Simulation summary

Q: What does DD-PBE0 on HSE06 geometries give for V_N-Ca_Al in w-AlN (charge +1, spin 1/2, about Cs symmetry, nucleus: Al with 4 N at 1.85 to 1.91 Å, 2.94 Å from the atom with the most spin, mean of 2 alike)?
A: The aluminum-27 nuclear quadrupole coupling eQV_zz/h is -3.94 MHz and the ∫(ρ↑ − ρ↓) dV over the atom's Voronoi cell is 0.004 electrons.